Calculated properties

transition-state theory on r2SCAN+rVV10 run on isolated Pb adatom on the bare InP(110) surface (remark: this method missed its lab check on barriers) finished: k_hop per path along the easiest direction (T = 25 °C) = 100000 s⁻¹, k_hop per path along the easiest direction (T = 100 °C) = 2.8e+06 s⁻¹, k_hop per path along the easiest direction (T = 250 °C) = 1.2e+08 s⁻¹, k_hop per path along the easiest direction (T = 400 °C) = 1e+09 s⁻¹
TASK run on V_Ga near the Al2SiO5/GaN(0001) interface, 0.8 Å into GaN from interface 1, Ga-face GaN (0001) / Al2SiO5, mixed 3 N, 1 O coordination (remark: one site in one model; a metastable level in HSE06; the defect moves or rebonds away from this site; includes a wider rearrangement of the stack; not converged with the cell's size; a broken-symmetry spin state; the same calculation in HSE06 missed its lab check) finished: thermodynamic charge-state transition energy (+3/0) from the valence band top of GaN = 0.81 eV
HSE06 on r2SCAN+rVV10 geometries run on Al-Ta co-doped Pbcn Hf0.5Zr0.5O2 (6.25 cat.% Al, 6.25 cat.% Ta), lattice-matched to the polar phase's (001) plane under -2% biaxial strain, own minimum-energy orientation, cation disorder from a single Hf14Zr14Al2Ta2O64 SQS (remark: not checked against measurements) finished: energy relative to the polar orthorhombic Pca2_1 film = -50.8 meV per formula unit
PBE0-D3(BJ)/SMD//B3LYP-D4 run on Hf–N hydrolysis step in wet etching of surface-oxidized hafnium nitride by pure water (HfF3-NHHf(OH)3 cluster), neat H₂O, hydrolytic route, 3 added explicit H₂O (remark: this method missed its lab check; includes the metal's uptake of water; the metal may hold too few waters; forms with a further bridge, which can be much lower, were left out) finished: ΔG_RC relative to isolated reactants (T = 25 °C) = -173.5 kJ mol⁻¹, Gibbs free energy of activation for Hf–N bond cleavage at 25 °C relative to the separated reactants = -117.4 kJ mol⁻¹, Gibbs free energy of the product complex relative to the separated reactants at 25 °C = -209.9 kJ mol⁻¹
HSE06 on r2SCAN+rVV10 geometries run on AlN in the NaCl (B1) structure containing 12.5% gallium and 12.5% gadolinium on the metal sites, zero pressure, one Al36Ga6Gd6N48 SQS (remark: this method missed its lab check; 4f levels left out) finished: computed band gap (counting any defect levels) = 3.58 eV
r2SCAN+rVV10 run on hydroxylated α-cristobalite SiO2(101) with 4.9 single silanols per nm², reaction O-H* + MnCp2 → O-Mn(C5H5)* + CpH (first ligand exchange), 1.63 nm² surface cell (remark: this method missed its lab check on barriers; a spin crossing wasn't calculated) finished: activation barrier relative to the adsorbed state = 0.65 eV, relative energy of the transition state (zero = separated reactants) = -0.45 eV, barrier for the back reaction of the adsorbed products = 0.59 eV, overall reaction barrier, maximum energy rise from any state to a subsequent state, including product desorption = 0.74 eV
DFT-r2SCAN run on amorphous Ga-Zn oxide (Ga:Zn = 1:2), Zn atom (bonded to 4 O; 1.65 Å from the defect) at an O vacancy (charge +2; the missing O was bonded to 1 Ga and 2 Zn; nearest metals Zn at 1.7 Å, Ga at 2.6 Å, Zn at 3.1 Å, Zn at 3.2 Å and Ga at 3.3 Å) (remark: not checked against measurements; a learned potential made the glass; without the cell's charged background, about 0.2 eV higher per unit of positive charge; with the core hole its sign may differ) finished: initial-state contribution to the Zn 1s binding energy shift from the average over Zn atoms in the defect-free film = 0.20 eV, defect-induced initial-state shift in the Zn 1s binding energy of the same atom = 0.28 eV
HSE06-D3(BJ) on r2SCAN+rVV10 geometries run on one H2 molecule on free-standing monolayer 1H-MoSe2 with a vacancy of one Mo and three of its Se neighbours (cut from the upper face) (remark: r2SCAN+rVV10 missed its lab check on the few such cases measured; the defect has reconstructed, with an atom moved to another site; one such state, which may not be the lowest) finished: dissociative chemisorption energy relative to the free gas molecule = -0.17 eV